When Ru2VGe in Fm-3m is calculated with PBE0 (remark: in its own antiferromagnetic order), the magnetic moment per atom is 0.00 μB per atom.
We ran rev-vdW-DF2 on Heusler MnRu2Si in Fm-3m, No. 225 (remark: in its own antiferromagnetic order) and found that its magnetic moment per atom is 0.00 μB per atom.